Simulation summary

SrAu2Sn2 (P4/nmm), (100) surface, 4.6 Å film; PET-OMat-S (machine-learned potential); surface energy 0.49 J/m²
LaNi$_2$Zn$_5$(010) surface (No. 71), film 7.2 angstroms in thickness; mBEEF (remark: doubtful: it includes the strain energy of another functional's geometry); surface energy 1.16 J/m²
RuPd$_2$NiGe$_2$(100) surface (No. 137), film 3.7 angstroms in thickness; PBEsol; surface energy 1.72 J/m²
Sc5C (R-3m), (11-20) surface, 8.1 Å film; r2SCAN; surface energy 1.56 J/m²
MgHg$_2$Zn$_2$Te$_5$(100) surface (No. 119), film 8.9 angstroms in thickness; PBEsol; surface energy 0.25 J/m²
NiCu$_3$(100) surface (No. 139), film 3.6 angstroms in thickness; r²SCAN+rVV10 (remark: doubtful: it includes the strain energy of another functional's geometry); surface energy 2.25 J/m²
In$_2$Ga$_2$P$_3$As(010) surface (No. 8), film 10.1 angstroms in thickness; HSE06; surface energy 0.58 J/m²
Y$_3$Ru$_2$Zn(110) surface (No. 123), film 9.6 angstroms in thickness; PET-OMat-S (machine-learned potential); surface energy 1.24 J/m²
TaMo$_2$N$_3$(10$\bar{1}$0) surface (No. 162), film 8.6 angstroms in thickness; PET-MAD-S 1.6 (machine-learned potential); surface energy 2.60 J/m²
LaBiO$_2$Se(010) surface (No. 11), film 8.1 angstroms in thickness; HSE06; surface energy 0.54 J/m²
La3IrPt2 (C2/m), (100) surface, 20.6 Å film; PET-MAD-S 1.6 (machine-learned potential); surface energy 1.06 J/m²
FeNi$_2$(110) surface (No. 139), film 8.7 angstroms in thickness; r²SCAN+rVV10 (remark: doubtful: it includes the strain energy of another functional's geometry); surface energy 2.82 J/m²
FeCo$_4$Ni(11$\bar{2}$0) surface (No. 156), film 6.1 angstroms in thickness; PET-OMat-S (machine-learned potential); surface energy 2.50 J/m²
Nb2Mo3 (P4/mmm), (110) surface, 9.0 Å film; r²SCAN+SOC (remark: doubtful: it includes the strain energy of another functional's geometry); surface energy 2.77 J/m²
TaMo (P4/nmm), (100) surface, 4.8 Å film; HSE06 (remark: doubtful: it includes the strain energy of another functional's geometry); surface energy 3.50 J/m²
Ni$_2$AuCu(100) surface (No. 119), film 3.7 angstroms in thickness; HSE06 (remark: doubtful: it includes the strain energy of another functional's geometry); surface energy 1.23 J/m²